We ran r2SCAN on CdTe (F-43m) (in hydrostatic tension) and found that its stress under hydrostatic tension at 0.8% mean linear strain is 0.91 GPa, its stress under hydrostatic tension at 2% mean linear strain is 2.09 GPa, its stress under hydrostatic tension at 4% mean linear strain is 3.62 GPa, its stress under hydrostatic tension at 6% mean linear strain is 4.70 GPa, its stress under hydrostatic tension at 8% mean linear strain is 5.44 GPa and its stress under hydrostatic tension at 10% mean linear strain is 5.91 GPa.

When ruthenium monosilicide (RuSi) (Pm$\bar{3}$m) (triaxial tension, σ$_1$ = σ$_2$ = σ$_3$) is calculated with PBEsol, the stress under hydrostatic tension at 0.8% mean linear strain is 6.19 GPa, the stress under hydrostatic tension at 2% mean linear strain is 14.3 GPa and the stress under hydrostatic tension at 4% mean linear strain is 24.6 GPa.